{"compound": "BaMo2O6", "space_group": "Fm-3m", "system": "spin-orbit: if heavy", "method": "r²SCAN", "electrical resistivity due to phonon scattering at room temperature in the direction of highest conductivity (r²SCAN plus any spin-orbit coupling correction) [uOhm cm]": 9.89, "r2SCAN electrical resistivity anisotropy ratio (max/min, including any SOC correction)": 1.00, "Ziman resistivity ρ_e-ph at T = 77 K [uOhm cm]": 0.44, "r2SCAN phonon-limited temperature coefficient of resistivity α at room temperature with any correction for spin-orbit coupling [% per K]": 0.522, "r2SCAN Drude scattering time τ of electrons at room temperature, including any SOC correction [fs]": 19.0, "plasma frequency ω_p (r²SCAN, with any spin-orbit correction) [eV]": 5.10}
{"compound": "Ti2CO", "space_group": "R-3m", "system": "spin-orbit: if heavy", "method": "r²SCAN", "electrical resistivity due to phonon scattering at room temperature in the direction of highest conductivity (r²SCAN plus any spin-orbit coupling correction) [uOhm cm]": 11.82, "r2SCAN electrical resistivity anisotropy ratio (max/min, including any SOC correction)": 3.44, "ρ_ph(77 K) from Ziman's formula (r2SCAN, with any SOC correction) [uOhm cm]": 0.81, "temperature coefficient of resistivity (TCR) due to electron-phonon scattering at room temperature [% per K]": 0.455, "r2SCAN Drude scattering time τ of electrons at room temperature, including any SOC correction [fs]": 9.6, "plasma frequency ω_p (r²SCAN, with any spin-orbit correction) [eV]": 5.74}
{"compound": "ScTi2Ru3", "space_group": "P4/mmm", "system": "spin-orbit: if heavy", "method": "r²SCAN", "electrical resistivity due to phonon scattering at room temperature in the direction of highest conductivity (r²SCAN plus any spin-orbit coupling correction) [uOhm cm]": 4.65, "r2SCAN electrical resistivity anisotropy ratio (max/min, including any SOC correction)": 1.14, "ρ_ph(77 K) from Ziman's formula (r2SCAN, with any SOC correction) [uOhm cm]": 0.60, "r2SCAN phonon-limited temperature coefficient of resistivity α at room temperature with any correction for spin-orbit coupling [% per K]": 0.380, "r2SCAN Drude scattering time τ of electrons at room temperature, including any SOC correction [fs]": 35.6, "plasma frequency ω_p (r²SCAN, with any spin-orbit correction) [eV]": 5.32}
{"compound": "Sc2TiB4N", "space_group": "R-3m", "system": "spin-orbit: if heavy", "method": "r²SCAN", "electrical resistivity due to phonon scattering at room temperature in the direction of highest conductivity (r²SCAN plus any spin-orbit coupling correction) [uOhm cm]": 12.88, "r2SCAN electrical resistivity anisotropy ratio (max/min, including any SOC correction)": 1.48, "ρ_ph(77 K) from Ziman's formula (r2SCAN, with any SOC correction) [uOhm cm]": 0.32, "temperature coefficient of resistivity (TCR) due to electron-phonon scattering at room temperature [% per K]": 0.557, "r2SCAN Drude scattering time τ of electrons at room temperature, including any SOC correction [fs]": 23.0, "plasma frequency ω_p (r²SCAN, with any spin-orbit correction) [eV]": 3.84}